First-principles data

Within r2SCAN, LaLuAg₂O₂ (Imma, No. 74) (remark: doubtful: the cell and its end members may not have kept one structure) is found to have a ΔH_mix relative to LaAgO (P4/nmm) and LuAgO (P4/nmm) of 10.44 meV per atom.